First-principles data

Task: estimate the GGA-PBE result for Rb2SnO2 [P212121] (-1.5% biaxial strain in the (001) plane).
Answer: first-shell Sn bond distance (max.) 2.113 angstrom and out-of-plane strain normal to (001) 0.469 %

Task: estimate the r2SCAN meta-GGA result for Sn2GeSi2 [Imm2] (-1.2% uniaxial strain along [100]).
Answer: first-shell Sn bond distance (max.) 2.756 angstrom and mean transverse strain ε_trans 0.283 %